Calculated properties

1. A15 Mo₃Ge, Zr incorporated on the Mo sublattice, 1-in-24 replacement: r2SCAN lattice parameter along the a axis 4.952 Å, average distance from the impurity site to the 14 nearest atoms 2.902 Å, change in average atomic volume 1.068 %
2. Hg₂La, (112̄0)-cut slab, thickness t ≈ 8 Å: PBEsol lattice parameter along the a axis 3.486 Å, lattice parameter b 8.675 Å, mean NN distance 3.062 Å, thickness between the outermost atoms 5.322 Å
3. In₇Pd₃ (Im3̄m, cubic), Cd incorporated on the In sublattice (4-fold site), 1-in-28 replacement: r2SCAN lattice parameter along the a axis 9.506 Å, average distance from the impurity site to the 4 nearest atoms 2.820 Å, change in average atomic volume -0.203 %
4. Sc2S3 (R-3c), Co substituting for Sc, 1 in 16: HSE06 lattice parameter along the a axis 6.411 Å, lattice parameter c 17.42 Å, average distance from the impurity site to the 6 nearest atoms 2.380 Å, change in average atomic volume -2.083 %
5. Ta₂BaAs₂O₁₁ (R3̄m, rhombohedral), Nb incorporated on the Ta sublattice, x_Nb = 25%: HSE06 lattice parameter along the a axis 5.451 Å, lattice parameter c 29.14 Å, average distance from the impurity site to the 6 nearest atoms 1.964 Å, change in average atomic volume -0.096 %
6. Ti₆O₇ (C2/m, monoclinic), Se incorporated on the O sublattice (site 3 of 4), 1-in-14 replacement: r2SCAN lattice parameter along the a axis 10.25 Å, lattice parameter b 5.819 Å, lattice parameter c 5.196 Å, average distance from the impurity site to the 4 nearest atoms 2.448 Å, change in average atomic volume 4.997 %
7. POF (P2₁, monoclinic): r²SCAN+D3(BJ) lattice parameter along the a axis 4.596 Å, lattice parameter b 4.319 Å, lattice parameter c 4.894 Å
8. Ni₇Sc₃P₄ (C2/m, monoclinic), Pt incorporated on the Ni sublattice (site 2 of 4), 1-in-14 replacement: r2SCAN lattice parameter along the a axis 13.95 Å, lattice parameter b 3.676 Å, lattice parameter c 8.602 Å, average distance from the impurity site to the 3 nearest atoms 2.421 Å, change in average atomic volume 1.706 %